DFT results

At the r2SCAN+rVV10 level, Cu₂HgSiTe₂Se₂ [Fmm2, orthorhombic] shows a gap slope with pressure of 15.7 meV/GPa, a calculated gap slope with log volume of -0.96 eV, a calculated least direct gap slope with log volume of -1.76 eV and a hydrostatic bulk modulus of 61.0 GPa.